DFT results

| Compound | Space group | Theory | Formation energy [eV/atom] |
|---|---|---|---|
| UHf₂N₂ | R3̄m | r²SCAN | -1.44 |